crystal, space group, theory, remark, result
Ca3In5Br12, P-62m, r2SCAN+rVV10, -, ΔHf -1.4 eV atom⁻¹
Cs(NH3)OH, P21/c, r2SCAN+rVV10, -, average volume per atom 11 Å³ per atom
HfAg2Zn9, R-3m, r2SCAN meta-GGA, -, average imaginary part of the interband relative permittivity (800–2500 nm) 36
Ta4FeAs, P4/mcc, r2SCAN meta-GGA, -, magnetization M 0.0 μ_B/atom
ordered Zr0.75Ti0.25S2, R-3m, r2SCAN+rVV10, -, ΔE_hull 26 meV/atom; cohesive energy 5.66 eV atom⁻¹; ρ_calc 3.54 g/cm3
LaYCu2Ga2, P-3m1, r2SCAN meta-GGA, -, avg. Bader vol. (La) 24.0 Å^3; avg. Bader vol. (Y) 15.1 Å^3; avg. Bader vol. (Cu) 19.7 Å^3; avg. Bader vol. (Ga) 22.8 Å^3
RbScGeTe3, P21/m, r2SCAN+rVV10, -, valence-band separation Ev1 − Ev2 0.00 eV
Ni2Pt3Cu4, C2/m, r2SCAN meta-GGA, -, N(EF) including spin-orbit coupling 0.65 per eV per atom; spin-orbit-corrected cohesive energy E_coh 4.55 eV atom⁻¹
Tl3NdDy2Te6, C2/m, r2SCAN+rVV10 shifted to the HSE06 gap, 4f levels left out, calculated offset of the absorption onset above the band gap 1.31 eV; direct absorption onset at α = 10 μm⁻¹ 2.76 eV; α_direct at λ = 589 nm 0.13 per μm; maximum theoretical PV efficiency for a 0.5-micrometer-thick absorber (direct absorption only) 5.9 %
USn2S4, Pbam, r2SCAN+rVV10, -, nearest-neighbour Sn–S distance 2.62 angstrom; nearest-neighbour U–S distance 2.68 angstrom
Co2ZnGe2, Pmma, r2SCAN meta-GGA, -, Zn-site Vzz 5.15 ×10²¹ V/m²; EFG asymmetry (Zn) 0.22; magnitude of the Zn quadrupole coupling constant 15.2 MHz; position of the highest-frequency peak in the zinc NQR spectrum 4.51 MHz
LaNiO2, P4/mmm, r2SCAN+U, -, magnetization M 0.0 μ_B/atom
BaNdFe2O5, Pmma, r2SCAN+U, -, density-of-states mass of conduction electrons 1.1 m_0; conduction band effective density of states Nc at room temperature 2.9e+19 per cm³; gap to the next-higher conduction band in the same spin channel 0.48 eV; effective mass of holes 12 m_0; mdh* 17 m_0; effective valence band density of states (300 K) 1.7e+21 per cm³
Mn2CoRu, P4/mmm, r2SCAN meta-GGA, -, average imaginary part of the interband relative permittivity (800–2500 nm) 48
Ba2Y2O5, C2/m, r2SCAN meta-GGA, -, K0 107 GPa
Sc4InSiN2, P-6m2, r2SCAN meta-GGA, -, Fermi-level DOS projected onto Sc 3d orbitals (per eV per Sc atom) 0.66; Fermi-level DOS projected onto In 5s orbitals (per eV per In atom) 0.043; Fermi-level DOS projected onto In 5p orbitals (per eV per In atom) 0.27; Fermi-level DOS projected onto Si 3p orbitals (per eV per Si atom) 0.18; Fermi-level DOS projected onto N 2p orbitals (per eV per N atom) 0.021